First-principles data

Crystal & Case & Method & Remark & Result \\
\hline
first TS of aqueous H2O2-mediated Si-Si bond oxidation in the silicon model cluster SiF3-SiH(SiH3)2 & 3 further explicit waters, etchant at 1 mol/L, multistep oxidation; at this point: Si-O forms and H transfer & ωB97M-V/SMD//B3LYP-D4 & - & Wiberg bond index (WBI) for the Si-Si bond to the departing group 0.89; intrinsic atomic orbital partial charge on the central silicon atom 1.66 e; q_IAO(leaving Si) -0.08 e; WBI(Si–O, forming) 0.35 \\
Ge dangling bond backed by two Ge atoms and one Si atom near the interface of SiO2 on Si0.25Ge0.75(001) at its own lattice constant & 0.5 Å into the Si0.25Ge0.75 from interface 2, total charge 0, reaction: Ge• + NH3 → Ge-NH2 + H & HISS & one path at one site in one model; the bonds that change differ from those named; the released atom ends up bonded, not free; an end point may not be fully relaxed; not checked against measurements & ETS − EFS 0.64 eV \\
amorphous gallium zinc oxide with an atomic Ga:Zn ratio of 1:1 & Zn atom (bonded to 4 O; 2.68 Å from the defect) at interstitial H (charge +1; as a hydroxyl; nearest metals Zn at 2.4 Å, Zn at 2.4 Å, Zn at 2.4 Å, Zn at 2.7 Å and Ga at 2.7 Å) & DFT-r2SCAN & such values missed their lab check; a learned potential made the glass & ⁶⁷Zn C_Q -27.8 MHz; electric field gradient asymmetry parameter 0.88 \\
zincblende SiC & boron-boron pair (B_Si–B_Si), 3C polytype, charge -1, spin 1/2, about Cs symmetry, nucleus: Si with 4 C at 1.87 to 1.90 Å, 1.87 Å from the atom with the most spin, mean of 2 alike & PBEsol on HSE06 geometries & - & N↑ − N↓ in the atom's Voronoi cell 0.013 electrons \\